Calculated properties

Pb5S3Te2 (R-3m, no. 166), (11-20) surface plane, film 4.3 angstroms in thickness / PBEsol / mean nearest-neighbor separation 2.757 Å / slab thickness between the outermost nuclei 2.347 Å / closest atom–atom distance 2.688 Å
ZnHf2N3I (P4/mmm, no. 123) / r2SCAN / volume per atom 15.0 Å³/atom
NaLiMnTa3O8 (R3m, no. 160) / PBE / net magnetization 0.15 Bohr magnetons per atom
CdPSe3 (R-3, no. 148) / PET-OMAD-S+D3(BJ) (machine-learned potential) / single-crystal elastic constant C44 14.59 GPa / isotropic Poisson ratio (VRH) 0.280
monoclinic ZrO2 (P21/c), (001) surface, 10.6 Å film / PBE (remark: doubtful: the cells may differ in a second way, such as a distortion that only some of them made, so their differences needn't come from the stated change) / specific surface energy 1.20 J m-2 [measured: ZrO2 (monoclinic, P21/c): mean surface energy = 3.4 J/m² (surface enthalpy, anhydrous surface, averaged over facets, calorimetry on nanoparticles)]
CdZnTe2 (P3m1), (11-20) surface, 11.0 Å film / PBE0@PBE / calculated smallest direct gap 2.993 eV
Al5PAs3Sb (R3m, no. 160), (11-20) surface plane, film 6.1 angstroms in thickness / PBEsol / specific surface energy 0.79 J m-2
B1 ZnO, (001) surface plane, film 17.1 angstroms in thickness / HSE06@PBE / electron affinity 3.96 eV [measured: ZnO (phase not stated): electron affinity = 4.1 eV (from conduction band level relative to vacuum)]
Mo5As4 (I4/m, no. 87), (110) surface plane, film 13.5 angstroms in thickness / r2SCAN (remark: doubtful: it includes the strain energy of another functional's geometry) / specific surface energy 1.06 J m-2
Mg2BeCd2Te5 (R3m), (11-20) surface, 6.8 Å film / PBE / ionisation energy 5.49 eV
NiFe (P-6m2), (11-20) surface, 4.9 Å film / PBEsol / work function φ 4.38 eV
Cd2In3GaO8 (R-3m), neutral In interstitial, 28-atom cell, from the pure elements / PBE+D3(BJ) (remark: doubtful: it includes the strain energy of another functional's geometry) / formation energy E_f 3.36 eV